Task: estimate the r2SCAN+rVV10//rev-vdW-DF2 result for MoOBr₃* dissociation to MoOBr₂* + Br* at the (111) surface of molybdenum (remark: this method puts whole depositions too far uphill).
Answer: reaction energy (each species adsorbed separately) -1.94 eV

Q: What does optB88-vdW//r2SCAN+rVV10 give for the reaction RuO4 → RuO3* + O* at a full inhibitor layer of N,N-dimethylaniline (bound by PhNMe2 → C8H10N* + ½ H2; 1.9 per nm²) on clean Ru(0001) (1.57 nm² of surface per supercell) (remark: not checked against measurements; its electronic state is in doubt; other bonds change too; the inhibitors move aside, over an unknown barrier)?
A: The reaction energy (from the separated reactants to the adsorbed products) is -3.74 eV.